Calculated properties

## am-InGaZnO4, In atom (bonded to 5 O; to 6 O without the defect; 2.45 Å from the defect) at an O vacancy (charge +2; the missing O was bonded to 2 In, 1 Ga and 1 Zn; nearest metals In at 2.3 Å, Zn at 2.4 Å, In at 2.5 Å, Ga at 2.8 Å and Zn at 3.3 Å)
LAK on r²SCAN geometries results
remark: such values missed their lab check, which had only other elements; a learned potential made the glass
¹¹⁵In quadrupolar coupling constant C_Q: 232 MHz